Computed values

PBEsol gives Zr3Si3N8 (R3) a volume of 11.6 Å³/atom.